Calculated properties

r2SCAN-L predicts that Ga4AlInAs2Sb4 in C2 has an excess enthalpy over a mechanical mixture of Imm2 Ga2AlAsSb2 and Imm2 Ga2InAsSb2 of -0.654 meV/atom.